* titanium carbide in Fm-3m, S at a vacancy trap on the Ti sublattice, S coordinated by 5 Ti and 6 C, host C displaced from the lattice sites: r²SCAN (remark: not checked against measurements; the lowest interstitial has a host atom off its site, which may take a high barrier to reach; in the undisturbed crystal it would dissolve less, bind to vacancies much more strongly and perhaps move faster; the lone vacancy reconstructs, with host C displaced off the lattice sites) binding energy of interstitial S to the vacancy (positive if they attract, without zero-point energy) 3.71 eV, binding energy of interstitial S to the vacancy (positive if they attract, with zero-point energy) 3.71 eV
* molybdenum disilicide in I4/mmm, S at a vacancy trap on the Si sublattice, S coordinated by 5 Mo and 9 Si: PBEsol on rescaled r2SCAN geometries (remark: not checked against measurements) binding energy of interstitial S to the vacancy (positive if they attract, without zero-point energy) 7.26 eV, binding energy of interstitial S to the vacancy (positive if they attract, with zero-point energy from r2SCAN) 7.28 eV
* tantalum carbide in Fm-3m, S at a vacancy trap on the Ta sublattice, S coordinated by 5 Ta and 6 C, host C displaced from the lattice sites: PBEsol on rescaled r2SCAN geometries (remark: not checked against measurements; the small cell strains the interstitial, raising its energy) binding energy of interstitial S to the vacancy (positive if they attract, without zero-point energy) 5.07 eV, binding energy of interstitial S to the vacancy (positive if they attract, with zero-point energy from r2SCAN) 5.07 eV